First-principles data

- wurtzite-structure AlN with 8.33% of its cation sites occupied by Y, (0001) film, in-plane biaxial strain -2%, a single quasi-random Al44Y4N48 configuration: r²SCAN+rVV10 average bond distance of Y to its bonded neighbors 2.168 Å